DFT results

Compound  Symmetry  System  Method  Calculated minimum direct energy gap [eV]
carbon ditelluride  P42/mnm, #136  P = 1.5 GPa  r2SCAN+D3(BJ)  1.343